DFT results

Calculations on tetragonal RuRhAl2 (P4/mmm, No. 123) with HSE06 hybrid DFT yield a volume of 13.1 Å³/atom.
With r2SCAN meta-GGA, we obtain for hexagonal UAu2(10-10) (P6/mmm, No. 191) (film thickness 12.4 Å) (remark: not the ground state) a density of states within about 0.2 eV of the Fermi level of 0.730 states/eV per atom, a spin polarisation near the Fermi level of 54.39 % and a largest spin moment on one atom of 2.995 μB.